{"compound": "VW2CN2", "space_group": "C2", "system": "at 10 GPa", "method": "GGA-PBEsol", "remark": "without LO-TO splitting", "highest phonon wavenumber at q = 0 (without LO–TO splitting) [cm^-1]": 760}
{"compound": "HfSn2S5Se", "space_group": "Cm", "system": "-4.5% uniaxial strain along [001]", "method": "r²SCAN", "calculated VBM–CBM gap [eV]": 0.92}
{"compound": "Ag2 Ge1 Hg1 S1 Se3", "space_group": "Cm", "method": "HSE", "calculated VBM–CBM gap [eV]": 0.69}
{"compound": "Cd3 Hg2 S6 Zn1", "space_group": "P3m1", "method": "r²SCAN", "effective mass of electrons [m₀]": 0.11}
{"compound": "CsRbPdCuCl6", "space_group": "I-4m2", "method": "HISS", "remark": "doubtful: the cell and its end members may not have kept one structure", "excess enthalpy over a mechanical mixture of I4/mmm Cs2PdCuCl6 and I4/mmm Rb2PdCuCl6 [meV per atom]": -14.19}
{"compound": "ordered Ge0.2Si0.8", "space_group": "C2/m", "method": "PET-OMat-S (machine-learned potential)", "atomic volume [Å³ per atom]": 21.0}
{"compound": "Ba1 Cu1 O2 Se1 Sr1", "space_group": "I4/mmm", "system": "under biaxial strain of +1% in the (001) plane", "method": "HSE", "density of states within about 0.4 eV of the Fermi energy [states/eV per atom]": 0.247, "E_strain [meV per atom]": 2.422, "average in-plane stress (tensile positive) [GPa]": 1.983}
{"compound": "K1 Sb1 Te2", "space_group": "P4mm", "method": "HSE", "calculated VBM–CBM gap [eV]": 0.50}